{"compound": "4H-SiC", "system": "substitutional Ga on the Si site next to an interstitial O atom, 4H host, nearly Cs-symmetric S = 1/2 center at the silicon k site, net charge 0", "method": "DFT-HSE06", "net spin on all the C atoms [electrons]": 0.83, "net spin on all the Ga atoms [electrons]": 0.01, "net spin on all the O atoms [electrons]": 0.10, "net spin on all the Si atoms [electrons]": 0.07}
{"compound": "amorphous multicomponent oxide with In, Ga and Zn cations in a mole ratio of 5:1:6", "system": "O atom (neighbours Zn at 2.01 Å (which has 4 O), Zn at 2.03 Å (4 O), In at 2.04 Å (5 O), In at 2.18 Å (6 O)), pristine structure from quench run 7, 1 eV line broadening, absolute energy scale set by the measured peak of ZnO", "method": "LAK with a full core hole on r2SCAN geometries", "remark": "not checked against measurements; a learned potential made the glass", "peak cross-section of the O K-edge absorption (1st of 3 peaks) [Mb]": 0.99, "peak cross-section of the O K-edge absorption (2nd of 3 peaks) [Mb]": 0.65, "peak cross-section of the O K-edge absorption (3rd of 3 peaks) [Mb]": 0.47}
{"compound": "amorphous InGaZnO4 surface model (OH coverage = 6.9 nm⁻²)", "system": "band of the C-C stretch of CH3 bonded to C (one mode per cell) at the reacting site after the step O-H* + ZnEt2 → O-ZnEt* + C2H6, 1.2 nm² per periodic cell", "method": "rev-vdW-DF2", "remark": "not checked against measurements; one small patch, and a learned potential made the glass; the product may have lower forms", "infrared intensity (per cell, field normal to the surface) [km/mol]": 0.0}
{"compound": "gas-phase dissociation Cu(nacnac)(CNMe)⁻ → Cu(CNMe) + nacnac⁻", "system": "CNMe: methyl isocyanide, nacnac: N,N'-dimethyl-2,4-pentanediiminato", "method": "ωB97M-V//ωB97X-D3(BJ)", "remark": "not checked against measurements; the ion is at best metastable; a dipole-bound anion wouldn't show in this basis", "dissociation energy at 0 K [eV]": 2.35}
{"compound": "dissociation of adsorbed CH3CH2I into adsorbed CH2CH2I and H on CH2CHCH2-precovered Rh(111) (3.0 CH2CHCH2 per nm²)", "system": "slab cell with a surface area of 1.01 nm²", "method": "optB88-vdW//rev-vdW-DF2", "remark": "the same calculation in rev-vdW-DF2 missed its lab check on clean surfaces' barriers", "activation barrier from the adsorbed reactant [eV]": 1.15, "energy of the transition state less that on the clean surface, both relative to the gas [eV]": 1.27}
{"compound": "Ru on the Mo site at the (114)[1-10] symmetric tilt grain boundary in C11b MoSi2", "system": "one segregated atom for every 0.81 nm² of boundary", "method": "DFT-r2SCAN", "remark": "not checked against measurements; the host has moments that may be an artifact; the fracture surfaces are metastable", "Rice-Wang change in the work of separation per solute atom (negative if embrittling) (solute at its most stable site on either fracture surface) [eV]": -0.66, "change in the work of separation per area (solute at its most stable site on either fracture surface) [J/m²]": -0.13, "free-surface segregation energy from a substitutional site in bulk MoSi2 (negative if bound) (solute at its most stable site on either fracture surface) [eV]": -1.73}
{"compound": "dissociation of SiH3N(CH3)2* into SiH2N(CH3)2* and H* on the Si-terminated C54 TiSi2(111) surface precovered with 13.2 F atoms/nm²", "system": "slab cell with a surface area of 1.36 nm²", "method": "r2SCAN+rVV10//rev-vdW-DF2", "remark": "the same calculation in rev-vdW-DF2 missed its lab check on clean surfaces' barriers; the layer has a lower arrangement that the search missed; the barrier may be too high, as the path starts above the reactants' lowest state; the surface itself rearranges; counts from the reactant's rearranged layer; the top may be too high, as its layer is in a higher form than the reactant's; the search may have missed a lower arrangement of the layer; may include a further rebuilding of the surface; the layer is metastable; the clean surface's value is doubtful", "energy of the transition state less that on the clean surface, both relative to the gas [eV]": 0.63}
{"compound": "atomic I on the (110) facet of RuSi in the CsCl structure, Ru/Si-terminated, precovered with 12.3 O per square nanometre", "system": "slab cell with a surface area of 0.97 nm²", "method": "rev-vdW-DF2", "remark": "this method missed its lab check on clean surfaces; the surface itself rearranges; the layer rearranges into a lower form than its reference; the layer has a lower arrangement that the search missed; the search may have missed a lower arrangement of the layer; may include a further rebuilding of the surface", "adsorption energy (negative if bound) [eV]": -2.28, "change in adsorption energy from the clean surface (positive if weaker) [eV]": 0.44}